Simulation summary

trigonal LaGa$_{3}$Al$_{2}$ in P-3m1 / PBEsol / min. optical phonon freq. at Γ (imag. as negative): 86.46 cm⁻¹ / basal-plane ρ$_{e}$-ph at 300 K: 12.93 micro-ohm cm / c-axis ρ$_{e}$-ph at 300 K: 48.15 micro-ohm cm / λ: 0.355 / electron mean free path λ (300 K): 11.87 nm
orthorhombic AgHS in Aem2 / PET-OMat-S+D3(BJ) (machine-learned potential) / min. optical phonon freq. at Γ (imag. as negative): 41.11 cm⁻¹
monoclinic Sb$_{4}$S$_{5}$ in P2$_{1}$, at p = 3 GPa / rVV10 / min. optical phonon freq. at Γ (imag. as negative): 31.09 cm⁻¹
tetragonal SrCaO$_{2}$ in I4$_{1}$/amd / PET-OMat-S+D3(BJ) (machine-learned potential) / min. optical phonon freq. at Γ (imag. as negative): 139.4 cm⁻¹ / lattice thermal conductivity at 300 K, averaged over x, y and z: 6.875 W/(m·K) / lattice contribution to the thermal conductivity normal to the c axis at 300 K: 6.745 W/(m·K) / c-axis phonon thermal conductivity κ$_{ph}$ at T = 300 K: 7.135 W/(m·K) / κ$_{l}$,avg (300 K, no isotope scattering): 6.894 W/(m·K)
tetragonal W$_{2}$IrCo in P4/mmm / HSEsol / min. optical phonon freq. at Γ (imag. as negative): 120.1 cm⁻¹
monoclinic CaGeAs$_{2}$O$_{8}$ in C2/m / MACE-MPA-0 (machine-learned potential) / min. optical phonon freq. at Γ (imag. as negative): 23.21 cm⁻¹
trigonal GaSnSb in P-3m1, uniaxially strained by +3% along [1-100], zero transverse strain / MACE-MPA-0 (machine-learned potential) / min. optical phonon freq. at Γ (imag. as negative): 20.62 cm⁻¹
orthorhombic W$_{3}$Zn$_{2}$CdGa$_{6}$ in Fmmm / PET-OMAD-S (machine-learned potential) / min. optical phonon freq. at Γ (imag. as negative): 33.76 cm⁻¹